Calculated properties

formula & space group & case & theory & remark & result \\
\hline
Ge(111), with one H on each top Ge atom & - & band of the antisymmetric deformation of CH3 bonded to N (mixed with the umbrella of CH3 bonded to N; 12 modes per cell) at the reacting site after the step Ge-H* + Hf(NMe2)4 → Ge-Hf(NMe2)3* + HNMe2, 1.2 nm² cell & GGA-PBEsol & not checked against measurements; the product may have lower forms & infrared band strength per cell for out-of-plane polarisation 24 km/mol \\
C2H5* on Al-terminated D0₂₃ (tI16) ZrAl3(110) & - & - & optB88-vdW//rev-vdW-DF2 & the same calculation in rev-vdW-DF2 missed its lab check & ΔE_form (ref. CH4(g) and H2(g)) 0.89 eV \\
Al7BN8 & No. 8 & Au-for-B substitution (Au_B), alloy with an ordered atomic arrangement & HSE & - & spectral width of the emission at room temperature (e⁻ capture, initial q = -1) 0.58 eV \\
Re on Ru's site in amorphous Ru50Ti50 & - & mean over sites & r²SCAN & not checked against measurements; a learned potential made the glass; sites were chosen for an easy hop of the host's atom & solute–vacancy binding energy for an adjacent Ru vacancy (positive = attraction) -0.03 eV; energy barrier for hopping into an adjacent Ru vacancy 0.72 eV \\
a-GaZnO (Ga:Zn = 1:5) & - & Zn atom (bonded to 4 O; 3.20 Å from the defect) at an O vacancy with one H 2.6 Å away (charge -1; as H on metal; the missing O was bonded to 1 Ga and 2 Zn; the metals nearest to the vacant site are Zn at 1.4 Å, Zn at 1.5 Å, Zn at 1.8 Å, Ga at 2.5 Å and Zn at 2.9 Å) & LAK on r²SCAN geometries & such values missed their lab check; a learned potential made the glass; it may ionize in a larger cell; metals trap two of the electrons, and in HSE06 such forms are almost never as stable as charge +1 & ⁶⁷Zn C_Q 9.9 MHz \\
N on Si's site near the interface of SiO2 on Si(001) (model 3) & - & distance from interface 1 into the Si: 3.9 Å & HISS & one site in one model; the same calculation in HSE06 missed its lab check & (+1/0) charge transition level above the Si VBM 0.05 eV; (0/-1) charge transition level above the Si VBM 1.01 eV \\
gaseous BCl(NMe3) & - & name: chloro(trimethylamine)boron & binary-encounter-Bethe (BEB) theory on G0W0 levels//ωB97X-D3(BJ) & not checked against measurements & electron-impact ionisation rate coefficient for Maxwellian electrons at kT = 2 eV 1.3e-15 m³/s; electron-impact ionisation rate coefficient for Maxwellian electrons at kT = 3 eV 6.4e-15 m³/s; electron-impact ionisation rate coefficient for Maxwellian electrons at kT = 5 eV 3e-14 m³/s; electron-impact ionisation rate coefficient for Maxwellian electrons at kT = 10 eV 1.3e-13 m³/s \\
Al(CH3)3 adsorbed on Al-terminated Al3Ti(110) precovered with 17.1 Al per nm² & - & 1.4 nm² cell & optB88-vdW//rev-vdW-DF2 & the same calculation in rev-vdW-DF2 missed its lab check on clean surfaces & chemisorption or physisorption energy (negative if bound) -0.80 eV \\
wurtzite AlN & P63mc & As on N's site, net spin 2 μB at charge +2 and 1 μB at charge +1 & HSE & the spin is unsure; such barriers missed their lab check, and real ones can be far lower & E_b,p (classical, CC diagram, q = +1 before capture) 0.00 eV; ΔE_b for h⁺ capture (Marcus), initial charge state +1 0.00 eV \\
[Ge(C2O4)(OH)4]²⁻(aq) + C2H2O4(aq) ⇌ [Ge(C2O4)2(OH)2]²⁻(aq) + 2 H2O & - & ligand, in any protonation state: oxalate & PBE0-D3(BJ)/SMD//B3LYP-D4 with no outer waters & not checked against measurements, and ωB97M-V/SMD's mean absolute error on binding constants is 9.3 log units & log K at 25 °C 17.5 \\
the sublimation 2 Dy(C5H5)2Cl(s) → Dy2C20Cl2H20(g) & - & chain structure, space group P212121, 4 formula units per primitive cell & rev-vdW-DF2 & this method missed its lab check on differences between like compounds; this functional's sublimation energies depend on the pseudopotentials & static-lattice sublimation energy 151.6 kJ mol⁻¹; latent heat of sublimation at 298 K 145.3 kJ mol⁻¹ \\
near-interface Si dangling bond (three N neighbours) with an extra F, Si3N4 on GaN(1-100) & - & in the amorphous Si3N4, 5.0 Å away from interface 2 & HSE & one site in one model & net spin moment of the cell at charge 0 0.00 μB; shortest bond distance from the F atom, to a neighbouring Si, charge state 0 1.594 Å; partial charge of the fluorine atom from intrinsic atomic orbitals, charge state 0 -0.54 e \\
bare Pt(111) & - & reaction ZnEt2 → ZnEt* + Et* (dissociative adsorption), 1.07 nm² cell & r²SCAN+rVV10 & this method missed its lab check on barriers; no saddle was found & activation barrier from the start of the path 0.00 eV \\
amorphous Sc2O3 network & - & one N2 molecule, at one cell's bottleneck, in a ring of 4 Sc and 4 O atoms, centred 1.25 Å from the nearest atom of the undisturbed glass, closest contact N to O 2.25 Å, at the transition state & r²SCAN+rVV10 & a learned potential made the glass; bonds of the glass change; for the intact gas, which may also react with the glass; one of the path's saddles is unconfirmed, so the barrier may be too low; a lower path may be missing & harmonic vibrational frequency of the guest's highest mode with the glass atoms frozen 2330 cm⁻¹; harmonic vibrational frequency of the guest's 2nd highest mode with the glass atoms frozen 370 cm⁻¹; harmonic vibrational frequency of the guest's 3rd highest mode with the glass atoms frozen 310 cm⁻¹; guest harm. vib. freq. (4th highest, glass fixed) 230 cm⁻¹; guest harm. vib. freq. (5th highest, glass fixed) 200 cm⁻¹ \\
boundary diffusion of the substitutional-S/Al-site-vacancy pair along the Σ3 (111) symmetric tilt boundary with [1-10] tilt axis in CsCl-type IrAl & - & - & r²SCAN & not checked against measurements & migration barrier in the easiest direction minus the bulk's, plus the segregation energy -0.86 eV \\
the reaction SiH3N(CH3)2* → N(CH3)2* + SiH3* on Ru/Si-terminated CsCl-type RuSi(110) precovered with 7.2 Cl per nm² & - & 0.97 nm² cell & harmonic transition-state theory on r²SCAN+rVV10//rev-vdW-DF2 & the same calculation in rev-vdW-DF2 missed its lab check on clean surfaces' barriers; the surface itself rearranges; the layer rearranges into a higher form than its reference, and a lower one may exist; the barrier may be too high, as the path starts above the reactants' lowest state; only an estimate, as no saddle converged; may be too fast, as any rise to the separated fragments isn't counted & decadic logarithm of the forward rate coefficient in s⁻¹ at 200 °C -20.3; decadic logarithm of the forward rate coefficient in s⁻¹ at 300 °C -14.8; decadic logarithm of the forward rate coefficient in s⁻¹ at 400 °C -10.9 \\
a-InGaO (In:Ga = 1:5) & - & Ga atom (bonded to 5 O at 1.85 to 2.23 Å), defect-free, melt-quenched sample 5 & r²SCAN with semicore states & such values missed their lab check; a learned potential made the glass & NQCC C_Q for Ga-71 10.2 MHz \\
SiO2(101) (α-cristobalite, 4.9 single silanols/nm²) & - & reaction O-SiH(NMe2)2* + H2O → O-Si(NMe2)2(OH)* + H2 (co-reactant's ligand exchange; following O-H* + SiH(NMe2)3 → O-SiH(NMe2)2* + HNMe2; the grafted Si is bonded to one O of the surface), lateral cell size 1.63 nm² & RPBE//r²SCAN+rVV10 & not checked against measurements & reactant adsorption energy (negative if bound) -0.37 eV; reaction energy after byproduct desorption, relative to the separated reactants -0.92 eV; E_rxn at the preferred site among those considered (non-interacting reactants to non-interacting products) -0.93 eV; E(adsorbed products before desorption) − E(separated reactants) -0.12 eV \\
amorphous In-Ga-Zn oxide (In:Ga:Zn = 10:1:1) & - & O atom (bonded to 4 In; 2.99 Å from the defect) at interstitial H (charge -1; as a hydroxyl; nearest metals In at 2.6 Å, In at 2.6 Å, In at 2.8 Å, In at 2.9 Å and Zn at 2.9 Å) & HSE06 on r²SCAN geometries & such values missed their lab check; a learned potential made the glass; metals trap two of the electrons, and in HSE06 such forms are almost never as stable as charge +1; includes a lasting rearrangement of the glass & NQCC C_Q for ¹⁷O 1.84 MHz \\
zinc-blende GaP & No. 216 & Rh-for-Ga substitution (Rh_Ga), N↑ − N↓ equivalent to 2 μB at q = 0 and 3 μB at q = -1, higher-lying local minimum at q = 0 & r²SCAN + one-dimensional multiphonon theory with HSE06 coupling & from an extrapolated curve; other routes probably dominate; such values missed their lab check badly, and real capture can be far faster & direct multiphonon hole capture cross-section at room temperature, charge state -1 2.8e-21 cm² \\
amorphous InGaZnO_x (In/Ga/Zn molar ratio 2/3/1) & - & O atom (neighbours Ga at 1.86 Å (which has 4 O), Ga at 1.91 Å (4 O), In at 2.10 Å (5 O); 1.48 Å from the defect) at an O vacancy (charge +2; the missing O was bonded to 1 In and 2 Ga; nearest metals Ga at 1.9 Å, In at 2.0 Å, Ga at 2.2 Å, In at 2.9 Å and Ga at 3.6 Å) & HSE06 on r²SCAN geometries & such values missed their lab check; a learned potential made the glass; includes a lasting rearrangement of the glass & NQCC C_Q for ¹⁷O 4.53 MHz; asymmetry parameter of the nuclear quadrupole interaction 0.43 \\
reaction Ni(acac)2(g) + 23 O3(g) → Ni(s) + 10 CO2(g) + 23 O2(g) + 7 H2O(g) & - & acac: acetylacetonate & RPBE//rev-vdW-DF2 & this method missed its lab check, putting depositions too far uphill & ΔE_elec of reaction -81.01 eV; free energy of reaction, ΔG_r, at 200 °C and a partial pressure of 1 bar for each gas -91.75 eV; free energy of reaction, ΔG_r, at 300 °C and a partial pressure of 1 bar for each gas -94.04 eV; free energy of reaction, ΔG_r, at 400 °C and a partial pressure of 1 bar for each gas -96.28 eV \\
amorphous InGaZnO_x (In/Ga/Zn molar ratio 2/1/2) & - & O atom (neighbours Ga at 1.89 Å (which has 5 O), Zn at 2.07 Å (3 O), Zn at 2.07 Å (4 O), Zn at 2.12 Å (5 O), Zn at 2.32 Å (4 O); 3.16 Å from the defect) at an O vacancy (charge 0; the missing O was bonded to 1 Ga and 3 Zn; nearest metals Zn at 1.2 Å, Ga at 1.9 Å, Zn at 2.3 Å, Zn at 2.6 Å and Zn at 3.6 Å), spectral broadening 1 eV, measured ZnO peak used as the energy calibration standard & r²SCAN with half a core hole & not checked against measurements; a learned potential made the glass & O K-edge XAS peak cross-section (1st of 2 peaks) 1.36 Mb; X-ray absorption cross-section σ at the 2nd of 2 O K-edge peaks 0.96 Mb \\
a shorted capacitor of polar (Pca21) Hf0.5Zr0.5O2 (001) between O-ended RuO2(100) electrodes & - & 8 cation planes thick, ordered alloy, rutile RuO2 strained to fit the film, abrupt single-domain model, polarization counted from cubic fluorite, with 1/2 O removed and 1/2 F added for each outermost cation at its top interface & PBEsol on r²SCAN+rVV10 geometries & not checked against measurements; an electrode reconstructed; an energy is sensitive to spin & energy difference between polarization states (up minus down) 0.30 J/m² \\
polar Pca2₁ phase of Hf0.5Zr0.5O2 with 6.25 cat.% Mg and 6.25 cat.% W & - & fully relaxed, single Hf14Zr14Mg2W2O64 SQS & r²SCAN+rVV10 & - & volume/cation 33.19 Å^3; average anion off-centering along the polar direction, relative to the fluorite sites 0.276 Å \\
C2H5 on CH2CHCH2/Ir(111) at a precoverage of 2.9 CH2CHCH2/nm² & - & lateral cell area: 1.03 nm² & rev-vdW-DF2 & - & net Bader charge of the adsorbate -0.14 e; change in surface work function after adsorption 0.19 eV; wavenumber of the stiffest harmonic adsorbate mode 2978 cm⁻¹ \\
MoOI2* → MoOI* + I* on the Mo/Si-terminated (110) surface of tetragonal MoSi2 & - & - & harmonic transition-state theory on optB88-vdW//rev-vdW-DF2 & the same calculation in rev-vdW-DF2 missed its lab check on barriers; the saddle has no imaginary mode on a rigid slab & decadic logarithm of the forward rate coefficient in s⁻¹ at 200 °C 7.6; decadic logarithm of the forward rate coefficient in s⁻¹ at 300 °C 8.4; decadic logarithm of the forward rate coefficient in s⁻¹ at 400 °C 9.0; common logarithm of the rate constant of the back reaction in s⁻¹ per site, at 300 °C and unit coverages 10.9 \\
TaN & No. 189 & diffusion of interstitial Rh & RPBE on r²SCAN geometries & not checked against measurements; may not be converged with the cell's size & highest saddle-point energy along the Rh diffusion path relative to bulk Rh 9.29 eV \\
Cu & Fm-3m & ordered alloy with Au on 1 of 16 Cu sites, neutral Cu15Au cell of symmetry Im-3m, in tension along [110], other stresses relaxed & GGA-PBEsol & - & true stress in tension at 1% strain 1.39 GPa; true stress in tension at 2.5% strain 3.06 GPa; true stress in tension at 5% strain 4.65 GPa; true stress in tension at 6.2% strain 5.03 GPa; true stress in tension at 7.5% strain 5.08 GPa; true stress in tension at 8.8% strain 4.96 GPa \\
monoclinic Ga2O3 & - & complex of a C-for-O substitution and a Fe-for-Ga substitution (C_O–Fe_Ga), most favourable atomic arrangement for each defect charge & HSE & the supercell may bias an open shell's anisotropy; not checked against measurements & ∂E^f/∂ε_biax, (001) plane, tensile ε > 0, q = -1, E_F = VBM -169 meV/%; first derivative of the defect formation energy with respect to tensile strain, [100] uniaxial stress, q = -1, Fermi level pinned at the top of the valence band -42 meV/% \\
2H-WSe2 & - & complex of an O-for-Se substitution and an O-for-Se substitution (O_Se–O_Se), 2H polytype, at the measured lattice, charge 0, D3h symmetry, atom: one of the defect's two O, with 3 W and 1 O as neighbours & r²SCAN & - & largest eigenvalue of the on-site force-constant matrix (all other atoms held fixed) 19.9 eV/Å²; second-largest eigenvalue of the single-atom Hessian (all other atoms frozen) 12.5 eV/Å²; lowest eigenvalue of the single-atom Hessian (all other atoms frozen) 12.4 eV/Å² \\
extra H atom at an interstitial site near the amorphous La2O3/amorphous SiO2 interface & - & depth of 4.0 Å in amorphous La2O3 from interface 1, 1 O neighbor(s) in charge state +2, 2 La neighbor(s) in charge state -1, E_F = E_VBM of a-La2O3, referenced to molecular H2 & r²SCAN & one site in one model; not converged with the cell's size; its depth differs with its charge; not checked against measurements & E^f (q = +2) -2.83 eV \\